Calculated properties

Within optB86b-vdW on r²SCAN geometries, a Ti-for-Al substitution in ScAl in Pm-3m (chemical-potential range limited by precipitation of the pure elements or by vacancies forming spontaneously, without other compounds as competing phases) (remark: not checked against measurements) is found to have a defect formation energy of dissolved Ti, Sc-rich chemical potentials, bulk Ti reference of -0.38 eV and a defect formation energy of dissolved Ti, Al-rich chemical potentials, bulk Ti reference of 0.58 eV.